| crystal | space group | system | theory | remark | result |
|---|---|---|---|---|---|
| BiCoTi | F$\bar{4}$3m | holes | HSE06 with spin–orbit coupling | - | Seebeck coefficient at 600 K (doping 1e+18 per cm³) 692 μV/K; Seebeck coefficient at 600 K (doping 1e+19 per cm³) 494 μV/K; Seebeck coefficient at 600 K (doping 1e+20 per cm³) 300 μV/K; Seebeck coefficient at 600 K (doping 1e+21 per cm³) 134 μV/K |
| Zn$_{6}$AuMg$_{2}$ | C2/m | - | r2SCAN | - | field gradient Vzz (Au) 23.5 ×10²¹ V/m²; field gradient's asymmetry (Au) 0.27 |
| NbOF$_{3}$ | Aem2 | - | r²SCAN+rVV10 | - | rms displacement along one axis at 298 K (Nb) 0.077 Å; rms displacement along one axis at 298 K (O) 0.105 Å; rms displacement along one axis at 298 K (F) 0.120 Å |
| La3MgIn | C2/m | - | r2SCAN | - | field gradient Vzz (Mg) -0.35 ×10²¹ V/m²; field gradient's asymmetry (Mg) 0.70; quadrupole coupling size (Mg) 1.70 MHz; highest NQR line (Mg) 0.472 MHz; field gradient Vzz (In) 12.6 ×10²¹ V/m²; field gradient's asymmetry (In) 0.48 |
| Fe3S | I-4 | - | r²SCAN with spin–orbit coupling | - | magnetic anisotropy constant 0.060 MJ/m³; magnetic anisotropy energy 0.0062 meV per magnetic atom |
| chlorine interstitial at the TiSi(001)/Si(111) interface | - | sheet concentration of 1.95×10¹⁴ atoms/cm² | r2SCAN | another sort of site lies lower; the contact is strongly strained; an idealized interface; this method failed its lab check | segregation energy (from the interior of Si) -1.08 eV; segregation energy (from the interior of TiSi) -2.05 eV; partition energy (inside TiSi less inside Si) 0.96 eV |
| Cd(0001)/tetragonal zirconia-structured HfO$_{2}$(101) interface | - | - | r²SCAN+rVV10 | this method failed a lab check: a work of adhesion's change between two substrates | contact angle 95 degrees |
| AuPd$_{2}$Ba | R$\bar{3}$m | - | r2SCAN | - | daylight through a 10 nm film 38 % |
| Bi$_{2}$CaTe$_{4}$ | R$\bar{3}$m | holes | HSE06 with spin–orbit coupling | - | Seebeck coefficient at 600 K (doping 1e+21 per cm³) 46 μV/K |
| Au$_{2}$MgCa | R$\bar{3}$m | - | r2SCAN | - | field gradient Vzz (Au) 14.7 ×10²¹ V/m²; field gradient's asymmetry (Au) 0.00; quadrupole coupling size (Au) 194 MHz; highest NQR line (Au) 97.1 MHz |
| Ta$_{7}$BiO$_{19}$ | P$\bar{6}$c2 | holes | r²SCAN with spin–orbit coupling | - | Seebeck coefficient at 900 K (doping 1e+18 per cm³) 790 μV/K; Seebeck coefficient at 900 K (doping 1e+19 per cm³) 591 μV/K; Seebeck coefficient at 900 K (doping 1e+20 per cm³) 393 μV/K; Seebeck coefficient at 900 K (doping 1e+21 per cm³) 196 μV/K |
| Al$_{2}$Ca$_{3}$As$_{4}$ | C2/c | - | r2SCAN | - | electron polaron mass 1.5 m_e |
| CrS6F2 | C2/m | - | r²SCAN with spin–orbit coupling | - | orbital moments (spins along b, Cr) -0.011 μB |
| SeO2 | P42/mbc | electrons | HSE06 with spin–orbit coupling | - | Seebeck coefficient at 600 K (doping 1e+18 per cm³) -657 μV/K; Seebeck coefficient at 600 K (doping 1e+19 per cm³) -460 μV/K; Seebeck coefficient at 600 K (doping 1e+20 per cm³) -268 μV/K; Seebeck coefficient at 600 K (doping 1e+21 per cm³) -110 μV/K |
| RhLa$_{2}$Ba | R3m | - | r2SCAN | - | plasma frequency 1.72 eV; rms Fermi velocity 2.49 ×10⁵ m/s; resistivity times mean free path 44.5 ×10⁻¹⁶ Ω m²; lowest plasma frequency 1.24 eV; highest plasma frequency 1.92 eV; resistivity times mean free path along best axis 37.5 ×10⁻¹⁶ Ω m² |
| Ca$_{2}$NI | P6$_{3}$/mmc | holes | r²SCAN with spin–orbit coupling | - | highest power factor over relaxation time (300 K) 9.9 ×10¹⁰ W/(m K² s); highest power factor over relaxation time (600 K) 21 ×10¹⁰ W/(m K² s) |
| InGeIrO6 | P-31c | - | r2SCAN | - | field gradient Vzz (Ir) 8.17 ×10²¹ V/m²; field gradient's asymmetry (Ir) 0.00; quadrupole coupling size (Ir) 161 MHz; highest NQR line (Ir) 80.6 MHz |
| Sn$_{4}$Au$_{2}$La$_{3}$ | C2/m | Au-197 Moessbauer spectrometry | r2SCAN | - | quadrupole splitting (Au) 2.31 mm/s; field gradient Vzz (Au) 21.5 ×10²¹ V/m²; field gradient's asymmetry (Au) 0.30 |
| ordered ZnSn$_{0.5}$Si$_{0.5}$N$_{2}$ | I$\bar{4}$ | - | r2SCAN | - | hole polaron mass 1.9 m_e |
| Al$_{14}$Ca$_{12}$O$_{33}$ | I$\bar{4}$ | holes | r²SCAN with spin–orbit coupling | The holes are so heavy that they may hop rather than move in bands, which the calculation assumes | Seebeck coefficient at 900 K (doping 1e+21 per cm³) 114 μV/K |
| ZnNiLa$_{4}$ | P2$_{1}$/m | - | r2SCAN | - | field gradient Vzz (Ni) 6.33 ×10²¹ V/m²; field gradient's asymmetry (Ni) 0.38; quadrupole coupling size (Ni) 24.8 MHz; highest NQR line (Ni) 12.7 MHz; field gradient Vzz (Zn) 3.16 ×10²¹ V/m²; field gradient's asymmetry (Zn) 0.33 |
| Eu2PtSi3 | P6/mmm | - | r2SCAN | - | field gradient Vzz (Pt) 43.4 ×10²¹ V/m²; field gradient's asymmetry (Pt) 0.00; field gradient's asymmetry (Si) 0.51 |
| NaTi2Cl6 | C2/m | - | r²SCAN+U shifted to the HSE06 gap | - | efficiency of an ideal solar cell 0.5 μm thick by direct absorption 20.9 % |
| PtRhGd | Imma | - | r2SCAN | - | field gradient Vzz (Gd) -0.18 ×10²¹ V/m²; field gradient's asymmetry (Gd) 0.98; quadrupole coupling size (Gd) 5.62 MHz; highest NQR line (Gd) 3.22 MHz |
| PtRuNi$_{2}$ | I$\bar{4}$m2 | - | r²SCAN with spin–orbit coupling | - | orbital moments (spins along c, Ru) 0.029 μB; orbital moments (spins along c, Pt) 0.012 μB; orbital moments (spins along a, Ru) 0.047 μB; orbital moments (spins along a, Pt) -0.014 μB |
| BaGeTeO$_{6}$ | P312 | Te antisite on the Ge site (TeGe), Δμ at the growth limit of lowest defect ΔH$_{f}$ | r²SCAN with HSE06 band edges | further charges may be stable | formation energy with Fermi level in mid gap 0.42 eV |
| Mn2PtAuSb2 | R3m | - | r²SCAN with spin–orbit coupling | - | magnetic anisotropy constant 0.23 MJ/m³; magnetic anisotropy energy 0.090 meV per magnetic atom; magnetic anisotropy field 0.69 T; magnetic hardness parameter 0.64; bound on the energy product 140 kJ/m³ |
| α-V$_{2}$O$_{5}$ | Pmmn | holes | HSE06 with spin–orbit coupling | - | Seebeck coefficient at 900 K (doping 1e+19 per cm³) 642 μV/K; Seebeck coefficient at 900 K (doping 1e+20 per cm³) 444 μV/K; Seebeck coefficient at 900 K (doping 1e+21 per cm³) 252 μV/K |
| Ir$_{3}$TaLa$_{2}$ | R$\bar{3}$m | - | r2SCAN | - | field gradient Vzz (Ir) 18.6 ×10²¹ V/m²; field gradient's asymmetry (Ir) 0.33; quadrupole coupling size (Ir) 367 MHz; highest NQR line (Ir) 187 MHz |
| IrSbSe | P21/c | 193Ir Mössbauer spectrum | r2SCAN | - | quadrupole splitting (Ir) 1.05 mm/s; field gradient Vzz (Ir) 5.95 ×10²¹ V/m²; field gradient's asymmetry (Ir) 0.96 |
| Ir$_{6}$SrSiAs$_{3}$ | P$\bar{6}$m2 | - | r2SCAN | - | bulk over shear modulus 3.97 |
| OsOF$_{5}$ | Pna2$_{1}$ | Os-189 Moessbauer spectrometry | r²SCAN+rVV10 | - | quadrupole coupling (Os) -4.55 mm/s; field gradient Vzz (Os) -6.39 ×10²¹ V/m²; field gradient's asymmetry (Os) 0.03 |